Simulation summary

revPBE gives a 2D slab of MoSeTe (two layers, turned 180°, Te over Se) (remark: doubtful) an ionization energy of 5.40 eV.

PBE+D3(BJ) gives a sheet of InGaTe2 (remark: doubtful) an ionization energy of 5.26 eV.